| compound | case | method | remark | transition-state energy relative to the adsorbed state [eV] | ETS − E(separated reactants) [eV] |
|---|---|---|---|---|---|
| OH-terminated amorphous SiO₂ (4.1 OH nm⁻²) | reaction RuCpEt(CO)2 → Ru(C5H5)Et(CO)* + CO (RuCpEt(CO)2 = dicarbonyl(cyclopentadienyl)(ethyl)ruthenium), 1.45 nm² supercell | rev-vdW-DF2//r2SCAN+rVV10 | r2SCAN+rVV10 missed its lab check on barriers; one patch of a glass that a learned potential made; the slab has a lower form | 2.38 | 1.41 |